Calculations on BaSrPb2Sb2O [Imm2] with LDA (remark: doubtful: the cell and its end members may not have kept one structure) yield an energy of mixing from BaSr3Sb2O and BaPb3Sb2O in the I4mm structure of -42.88 meV/atom.